compound & system & theory & remark & ΔEB(N 1s) relative to N coordinated by 2 H and one N in N2H4 gas [eV] \\
\hline
dried amorphous SiO2, with strained, exposed Si and 1.4 free OH per nm² & N atom (bonded to 2 H and N) of intact adsorbed N2H4, coverage 0.69 per nm² & HSE06 ΔSCF on r2SCAN+rVV10 geometries & not checked against measurements; one small patch, and a learned potential made the glass; the surface is metastable, as it has a lower form & 1.13 \\